Simulation summary

## Si–Ge bond cleavage in SiHF$_{2}$-GeH$_{3}$ (a cluster model of SiGe) by F⁻ in aqueous solution, 3 further explicit waters, etchant at 1 mol/L, associative path
r²SCAN-D4/SMD//B3LYP-D4 results
remark: this method missed its lab check; no saddle was found, so a constrained structure stands in for it; in ωB97M-V/SMD it lies below a neighboring minimum, so is no barrier from that side
Gibbs energy of the first transition state relative to the separated reactants (Si-F forms, 25 °C): 25.9 kJ/mol

## zinc blende ZnO with Li on 25% of the cation sites and Sc on 25% of the cation sites, stress-free, one quasi-random Zn24Li12Sc12O48 cell
HSE06 on r²SCAN+rVV10 geometries results
remark: this method missed its lab check
calculated band gap (counting any defect levels): 3.19 eV

## single Ru adatom on uncoated RuO$_{2}$(110), unreacted with the surface
RPBE results
remark: the same calculation in r2SCAN+rVV10 missed its lab check; the slab's magnetism may be an artefact
binding energy against the free atom (positive if bound): 3.02 eV

## RuAl (Pm$\bar{3}$m), Mo-for-Al substitution
r2SCAN results
Bader charge of Mo: 0.90 e
magnetic moment of Mo: 0.0 μB
relaxation volume: 3.2 Å³
shortest Mo-Ru distance: 2.59 Å
shortest Mo-Al distance: 3.00 Å

## Pca2₁ Hf$_{0.5}$Zr$_{0.5}$O$_{2}$ with 6.25% La on cation sites, compensated by vacancies on 1.56% of O sites, clamped to the polar phase's (111) plane at +3% biaxial strain, in its own lowest orientation, one quasi-random Hf15Zr15La2O63 cell
PBEsol results
remark: not checked against measurements
calculated band gap (counting any defect levels): 3.51 eV

## amorphous In-Ga oxide (In:Ga = 1:5), In atom (neighbours O at 2.08, 2.12, 2.14, 2.23 and 2.25 Å; nearest metal Ga at 3.09 Å; 5.1 Å from the defect) at an O vacancy (charge +1; the missing O was bonded to 3 Ga; nearest metals Ga at 1.8 Å, Ga at 2.2 Å, Ga at 2.2 Å, Ga at 2.7 Å and Ga at 3.4 Å)
LAK on r²SCAN geometries results
remark: not checked against measurements; a learned potential made the glass; the isotropic part lacks core polarization; this form is never the stable one in HSE06
isotropic ¹¹⁵In hyperfine coupling: 64.5 MHz
principal ¹¹⁵In hyperfine value (smallest in size): 63.0 MHz
principal ¹¹⁵In hyperfine value (middle in size): 63.3 MHz
principal ¹¹⁵In hyperfine value (largest in size): 67.1 MHz

## dissociative attachment process e + MoH$_{2}$Cl → Cl + MoH$_{2}$⁻ in the gas phase
B2GP-PLYP-D3(BJ)//ωB97X-D3(BJ) results
remark: not checked against measurements
thermochemical threshold energy at 0 K: 3.04 eV

## gas-phase reaction MoOF4 + SiCl(OSiH3)3 → MoOClF3 + SiF(OSiH3)3, second reactant: a molecular model of a chloride; surface modeled: silica
transition-state theory with Eckart tunneling on ωB97M-V//ωB97X-D3(BJ) results
remark: not checked against measurements
log10 of the reaction probability per collision (100 °C, high-pressure limit): -15.4
log10 of the reaction probability per collision (200 °C, high-pressure limit): -13.6
log10 of the reaction probability per collision (300 °C, high-pressure limit): -12.4
log10 of the reaction probability per collision (400 °C, high-pressure limit): -11.5